Simulation summary

According to HSE06 + spin-orbit coupling, electrons in the conduction band of Na2TeO3 (No. 14) has a Seebeck coefficient at 900 K (doping 1e+18 per cm³) of -716 μV/K, a Seebeck coefficient at 900 K (doping 1e+19 per cm³) of -518 μV/K, a Seebeck coefficient at 900 K (doping 1e+20 per cm³) of -321 μV/K and a Seebeck coefficient at 900 K (doping 1e+21 per cm³) of -138 μV/K.

At the r2SCAN + spin-orbit coupling level, electrons in InAsF6 (R-3) shows a Seebeck coefficient at 900 K (doping 1e+18 per cm³) of -715 μV/K, a Seebeck coefficient at 900 K (doping 1e+19 per cm³) of -516 μV/K, a Seebeck coefficient at 900 K (doping 1e+20 per cm³) of -320 μV/K and a Seebeck coefficient at 900 K (doping 1e+21 per cm³) of -142 μV/K.

According to HSE06 + spin-orbit coupling, electrons in the conduction band of GaAl2P3 (No. 9) has a Seebeck coefficient at 900 K (doping 1e+18 per cm³) of -620 μV/K, a Seebeck coefficient at 900 K (doping 1e+19 per cm³) of -422 μV/K, a Seebeck coefficient at 900 K (doping 1e+20 per cm³) of -231 μV/K and a Seebeck coefficient at 900 K (doping 1e+21 per cm³) of -89 μV/K.

At the HSE06 + spin-orbit coupling level, positive charge carriers (holes) in Hf2ZrN4 (No. 63) shows a Seebeck coefficient at 900 K (doping 1e+18 per cm³) of 63 μV/K, a Seebeck coefficient at 900 K (doping 1e+19 per cm³) of 444 μV/K, a Seebeck coefficient at 900 K (doping 1e+20 per cm³) of 286 μV/K and a Seebeck coefficient at 900 K (doping 1e+21 per cm³) of 117 μV/K.

At the HSE06 + spin-orbit coupling level, positive charge carriers (holes) in β-tridymite SiO2 shows a Seebeck coefficient at 900 K (doping 1e+18 per cm³) of 841 μV/K, a Seebeck coefficient at 900 K (doping 1e+19 per cm³) of 643 μV/K, a Seebeck coefficient at 900 K (doping 1e+20 per cm³) of 444 μV/K and a Seebeck coefficient at 900 K (doping 1e+21 per cm³) of 245 μV/K.

According to r2SCAN + spin-orbit coupling, electrons in the conduction band of Y2Te4O11 (No. 15) has a Seebeck coefficient at 900 K (doping 1e+18 per cm³) of -784 μV/K, a Seebeck coefficient at 900 K (doping 1e+19 per cm³) of -585 μV/K, a Seebeck coefficient at 900 K (doping 1e+20 per cm³) of -387 μV/K and a Seebeck coefficient at 900 K (doping 1e+21 per cm³) of -190 μV/K.

At the r2SCAN + spin-orbit coupling level, electrons in Ba3Mo2O9 (R-3c) (remark: The electrons are so heavy that they may hop rather than move in bands, which the calculation assumes) shows a Seebeck coefficient at 900 K (doping 1e+18 per cm³) of -809 μV/K, a Seebeck coefficient at 900 K (doping 1e+19 per cm³) of -611 μV/K, a Seebeck coefficient at 900 K (doping 1e+20 per cm³) of -412 μV/K and a Seebeck coefficient at 900 K (doping 1e+21 per cm³) of -214 μV/K.

According to HSE06 + spin-orbit coupling, positive charge carriers (holes) in MgCdZn2Te4 (No. 121) has a Seebeck coefficient at 900 K (doping 1e+18 per cm³) of 636 μV/K, a Seebeck coefficient at 900 K (doping 1e+19 per cm³) of 438 μV/K, a Seebeck coefficient at 900 K (doping 1e+20 per cm³) of 248 μV/K and a Seebeck coefficient at 900 K (doping 1e+21 per cm³) of 97 μV/K.